rhombohedral Fe3Cd2Si (R-3m), biaxial ε∥ = +2.4%, (0001) plane by HSE12s → lowest optical phonon at the zone centre (negative if imaginary) 91.14 cm⁻¹
cubic boron phosphate (BPO4) (F-43m) by r2SCAN → density 2.208 g/cm³, mean distance to the nearest neighbour 1.458 Å, lattice constant a 6.827 Å, mean distance from the P site to its 4 nearest neighbours 1.509 Å [measured: BPO4 (high-cristobalite type, I-4): density 2.76 g/cm³ (flotation)]
RbGaPH (P3m1) by DD-RSH-CAM → computed smallest direct gap 2.828 eV
Hf2InC MAX phase (P63/mmc) by LDA → volume 17 Å³ per atom
tetragonal MoGaO4F (P4/nmm), at 8 gigapascals by HSE12s → computed smallest direct gap 5.162 eV
tetragonal ordered Mg0.5Hg0.5SiAs2 (I-4), cell parameters taken from MgHgSi2P4 by HSE06 → computed smallest direct gap 1.979 eV
tetragonal GaSr2O3H (I4mm) by MACE-MPA-0 (machine-learned potential) → bulk modulus 83 GPa
orthorhombic ZrLiNO (Pmmn) by HSE06 → computed band gap 2.9 eV